Computed values

| compound | space group | system | method | remark | result |
|---|---|---|---|---|---|
| Ir2 V5 Zr1 | P-4m2, #115 | - | r²SCAN | - | V/N 14.5 Å3/atom |
| RbAuTe | P63/mmc | (11-20) surface, 4.7 Å film | HSE | - | calculated lowest direct bandgap 2.114 eV |
| Fe3Ni | R-3m | - | PBEsol+SOC | - | density of states within about 0.2 eV of the Fermi energy 0.900 states/eV per atom; largest local spin magnetic moment μ_spin 2.544 Bohr magnetons; magnitude of the largest atomic orbital magnetic moment 0.056 Bohr magnetons |
| Mo6 Nb1 V1 | P4/mmm, #123 | substitutional Re impurity at the Mo site (site 2 of 3), 1 of 24 replaced | OFR2 | doubtful: it includes the strain energy of another functional's geometry | substitution energy E_sub -0.26 eV |
| Cs1 Rb1 Sb1 Tl1 | Imm2, #44 | (100) facet, thickness t = 4.6 Å | HISS | - | IP 2.27 eV |
| PdNi4 | - | (100) film, about 7 Å thick ({211} on the underlying cubic axes), with Co for the outermost Ni | N12 | - | electron work function 4.35 eV |
| Ag2 Br6 Mo1 | R-3, #148 | ultrathin sheet, 2-layer-thick film | DFT-LDA | - | total magnetic moment per atom 0.22 μ_B/atom |
| P2 S3 Sb1 Y6 | P-1, #2 | - | HSE | - | density of states within about 0.4 eV of the Fermi energy 0.268 states/eV per atom |